Computed values

formula & space group & case & method & remark & surface energy γ [J/m^2] \\
\hline
PbSn4 & I-4m2 & (100) facet, thickness t = 4.7 Å & r²SCAN+SOC & doubtful: it includes the strain energy of another functional's geometry & 0.48 \\